Crystal; Space group; Case; Method; Remark; Result
baddeleyite (ZrO2); -; Ca atom occupying a Zr lattice site neighboring a N atom occupying an O lattice site, in its lowest form at each charge; DD-r2SCAN; not checked against measurements; "(2+/3+) CTL above the VBM 1.33 eV; pressure dependence of the (+3/+2) level above EV, d(ET − EV)/dP -17 meV/GPa; pressure coefficient of EC − ε(+3/+2) 19 meV/GPa"
3C-SiC (F-43m) with Zn on 6.25% of the C sites (3.0×10²¹ cm⁻³); -; periodic array of neutral dopants, at the undoped r2SCAN lattice, no spin-orbit coupling; LAK on r2SCAN geometries; "not checked against measurements; the conduction band edge is ill-defined"; "doping-induced shift ΔE of the lowest sublevel of the split CB edge for minority-spin electrons -0.256 eV; minority-spin CB edge spectral weight in the lowest split component 28 %; change in energy with doping of the next-to-lowest level split from the bottom of the conduction band, for minority spin 0.338 eV; minority-spin spectral weight of the second-lowest level of the split conduction band edge 63 %"
Ru; P63/mmc; randomly placed Ag atoms on Ru sites, 6.2 per 100 lattice sites, atoms at rest, averaged over directions; r2SCAN + Kubo-Greenwood on PBEsol geometries; -; "residual resistivity ρ0 24.9 uOhm cm; ρ_res/c (c = defect concentration) 4.0 μΩ cm per % of sites"
the reaction SiBr2I2* → SiBr2I* + I* on Si-terminated TiSi(210) (axes b < c < a); -; -; rev-vdW-DF2; "not checked against measurements; an adsorbate has partly split"; reaction energy with each species adsorbed separately -0.87 eV
uncovered Ir(111) surface; -; reaction Mo(CO)6 → Mo(CO)5* + CO* (dissociative adsorption), 1.02 nm² cell; r2SCAN+rVV10; "not checked against measurements; other bonds change too"; reaction energy relative to the separated reactants -4.42 eV
[Mo(C2O4)(H2O)4]+ in aqueous media; -; "octahedral, quartet, ligand bound by 2 carboxyl O; ligand, in any protonation state: oxalate"; B3LYP-D4/C-PCM with no outer waters; -; "bond length r(O-H) at the H bearing the most positive charge 0.973 Å; vibrational zero-point energy 329.6 kJ/mol; ligancy of Mo 6"
Bi3SbTe6; R-3m; B on Te's site, an ordered alloy, on the 3a site with 6 Bi neighbours at a mean 3.26 Å; DFT-HSE06; "spin-orbit coupling matters here, and is left out; an unsure finite-size correction; this method missed its lab check"; "(+/5+) CTL above the VBM 0.38 eV; (+/5+) CTL below the CBM 0.34 eV"
amorphous oxide with a metal composition of In:Ga:Zn = 2:3:1; -; "O atom (bonded to 1 In and 2 Ga; 2.58 Å from the defect) at interstitial H (charge -1; as H on metal; nearest metals In at 1.8 Å, Zn at 1.9 Å, Ga at 2.3 Å, In at 2.6 Å and In at 3.5 Å)"; LAK on r2SCAN geometries; "such values missed their lab check; a learned potential made the glass; usually not the lowest form at this charge; includes a lasting rearrangement of the glass"; ¹⁷O quadrupolar coupling constant C_Q 5.09 MHz